When Cl at a vacancy trap on the V sublattice of hexagonal AlV₂C (P6₃/mmc) (Cl coordinated by 3 V, one Al displaced from its lattice site onto the V sublattice, vacancy formation energy included, Cl from HCl releasing H₂, elemental V reference) is calculated with PBEsol on rescaled r2SCAN geometries (remark: not checked against measurements), the energy of solution ΔE_sol (ZPE not included) is 3.98 eV and the dissolution energy with r2SCAN zero-point correction is 3.98 eV.
We ran DFT (r2SCAN) on a Br interstitial (Brᵢ) in hexagonal TaN (P6̄m2) (ground-state configuration, Br kicks out N and occupies its site, 6 N + 6 Ta neighbours, host N off lattice sites, μ_Br from Br₂(g)) (remark: not checked against measurements; the small cell strains the interstitial, raising its energy) and found that its energy of solution ΔE_sol (ZPE not included) is 11.79 eV and its dissolution energy including zero-point vibrational energy is 11.84 eV.
When one N2 molecule in glassy Ta₃N₅ (most stable site in a single supercell, center 2.44 Å from the nearest unperturbed host atom, shortest guest–host distance d(N–Ta) = 2.23 Å) is calculated with r2SCAN+rVV10 (remark: not checked against measurements; a learned potential made the glass; bonds of the glass change; for the intact gas, which may also react with the glass), the dissolution energy (referenced to the free gas, negative if favorable) is 1.66 eV and the zero-point correction to the dissolution energy is 0.08 eV.
When interstitially incorporated Ir in amorphous GeO₂ (defect charge -1, EF at mid-gap, mean over cells (lowest-energy site in each)) is calculated with HSE06 on r2SCAN geometries (remark: not checked against measurements; a learned potential made the glass), the dissolution energy with respect to a free Ir atom is -2.41 eV.
When Sc on Si's site in TiSi2 (Fddd) (rich limits set by the pure elements or spontaneous vacancies, ignoring other compounds) is calculated with DFT (r2SCAN) (remark: not checked against measurements), the solution energy of Sc under Ti-rich conditions, relative to bulk Sc is 0.32 eV and the solution energy of Sc under Si-rich conditions, relative to bulk Sc is 1.11 eV.
We ran RPBE on r2SCAN geometries on interstitially incorporated Bi in amorphous ZrB₂ (largest-void insertion with ionic relaxation, mean of the per-site values) (remark: not checked against measurements; a learned potential made the glass) and found that its insertion energy relative to bulk Bi is 3.06 eV.
We ran r2SCAN+rVV10 on one Ne atom in amorphous HfAl2O5 (at one cell's lowest site, centred 2.23 Å from the nearest atom of the undisturbed glass, closest contact Ne to O 2.37 Å) (remark: not checked against measurements; a learned potential made the glass) and found that its dissolution energy (referenced to the free gas, negative if favorable) is 0.65 eV and its zero-point correction to the dissolution energy is 0.04 eV.
When substitutional Ga on the Al site (Ga_Al) in hexagonal AlTi₂C (P6₃/mmc) is calculated with DFT (r2SCAN) (remark: not checked against measurements), the solution energy of Ga relative to bulk Ga and bulk Al is -0.19 eV.
When one Xe atom in amorphous SiBCN with 8% H (modelled as Si28B24N54C8H10) (at one cell's lowest site, centred 2.94 Å from the nearest atom of the undisturbed glass, closest contact Xe to H 2.95 Å) is calculated with r2SCAN+rVV10 (remark: not checked against measurements; the glass is a bond-switching model), the dissolution energy (referenced to the free gas, negative if favorable) is -0.53 eV and the zero-point correction to the dissolution energy is 0.00 eV.
We ran RPBE on r2SCAN geometries on an extra Be atom in amorphous Ta4N (relaxed from the largest voids, mean over sites) (remark: not checked against measurements; a learned potential made the glass) and found that its insertion energy relative to bulk Be is -0.69 eV.
We ran HSE06 on r2SCAN geometries on an extra Ga atom in hydrogenated amorphous silicon carbonitride (SiCN:H) with 21% H (charge +2, Fermi level at mid-gap, mean over cells' lowest sites) (remark: not checked against measurements; the glass is a bond-switching model; the guest binds to a flaw of the glass in some cells; the glass settled further in some cells) and found that its dissolution energy with respect to a free Ga atom is -0.95 eV.
We ran PBEsol on r2SCAN geometries on interstitial Pt in Ti3SiC2 (P63/mmc) (remark: not checked against measurements) and found that its heat of solution of Pt from bulk platinum is 0.14 eV.
We ran RPBE on r2SCAN geometries on substitutional Ir on the Ti site (Ir_Ti) in cubic TiRu (Pm3̄m) (remark: not checked against measurements) and found that its solution energy of Ir relative to bulk Ir and bulk Ti is 2.41 eV.
We ran RPBE on r2SCAN geometries on substitutional Sb on the Zr site (Sb_Zr) in cubic ZrN (Fm3̄m) (Δμi ≤ 0 and vacancy E_f ≥ 0 as the only bounds on the rich limits, no limits from other compounds) (remark: not checked against measurements) and found that its solution energy of Sb under Zr-rich conditions, relative to bulk Sb is 6.22 eV and its solution energy of Sb under N-rich conditions, relative to bulk Sb is 4.25 eV.
When one Ar atom in glassy Y₂Si₂O₇ (most stable site in a single supercell, center 2.56 Å from the nearest unperturbed host atom, shortest guest–host distance d(Ar–O) = 2.74 Å) is calculated with rev-vdW-DF2 on r2SCAN+rVV10 geometries (remark: not checked against measurements; a learned potential made the glass), the dissolution energy (referenced to the free gas, negative if favorable) is 0.41 eV.
We ran HSE06 on r2SCAN geometries on an Ti-atom interstitial in amorphous SiCN:H film material with hydrogen concentration of 21 at.% (defect charge +2, EF at mid-gap, mean over cells (lowest-energy site in each)) (remark: not checked against measurements; the glass is a bond-switching model; the guest binds to a flaw of the glass in some cells) and found that its dissolution energy with respect to a free Ti atom is -5.29 eV.
We ran DFT (r2SCAN) on an Co-atom interstitial in amorphous SiCN:H film material with hydrogen concentration of 21 at.% (defect charge +2, EF at mid-gap, mean over cells (lowest-energy site in each)) (remark: not checked against measurements; the glass is a bond-switching model; the guest binds to a flaw of the glass in some cells; the glass settled further in some cells) and found that its insertion energy relative to bulk Co is 2.40 eV and its dissolution energy with respect to a free Co atom is -2.23 eV.
We ran DFT (r2SCAN) on F trapped at a vacancy of C in Ta2C (P-3m1) (F next to 6 Ta, including the vacancy's formation, F taken from F2 gas, removed C referred to the pure element) (remark: not checked against measurements) and found that its energy of solution ΔE_sol (ZPE not included) is 1.58 eV and its dissolution energy including zero-point vibrational energy is 1.59 eV.
We ran PBE0-D3(BJ) on r2SCAN+rVV10 geometries on one triplet O2 molecule in glassy Nb₂O₅ (lowest-energy site in one cell, centered 2.68 Å from the nearest atom of the pristine glass, shortest O–O contact 2.68 Å) (remark: not checked against measurements; a learned potential made the glass; the search can miss sites where the gas takes an electron or reacts) and found that its dissolution energy (referenced to the free gas, negative if favorable) is 0.09 eV.
We ran PBEsol on r2SCAN geometries on substitutional Fe on the C site (Fe_C) in cubic TiC (Fm3̄m) (remark: not checked against measurements) and found that its solution energy of Fe relative to bulk Fe and diamond is 4.45 eV.
When substitutional Mg on the Al site (Mg_Al) in tetragonal Al₃Nb (I4/mmm) (most stable of the symmetry-inequivalent sites, chemical-potential limits from the pure elements or the onset of spontaneous vacancies, other compounds neglected) is calculated with DFT (r2SCAN) (remark: not checked against measurements), the solution energy of Mg under Nb-rich conditions, relative to bulk Mg is 0.27 eV and the solution energy of Mg under Al-rich conditions, relative to bulk Mg is 0.92 eV.
When W on Sc's site in ScAl (Pm-3m) is calculated with PBEsol on r2SCAN geometries (remark: not checked against measurements), the solution energy of W relative to bulk W and bulk Sc is 2.33 eV.
When a Ni interstitial (Niᵢ) in hexagonal Ti (P6₃/mmc) is calculated with optB86b-vdW on r2SCAN geometries (remark: not checked against measurements), the heat of solution of Ni from bulk nickel is 1.11 eV.
When Os on N's site in VN (P-6m2) (rich limits set by the pure elements or spontaneous vacancies, ignoring other compounds) is calculated with optB86b-vdW on r2SCAN geometries (remark: not checked against measurements), the solution energy of Os under V-rich conditions, relative to bulk Os is 8.24 eV and the solution energy of Os under N-rich conditions, relative to bulk Os is 10.97 eV.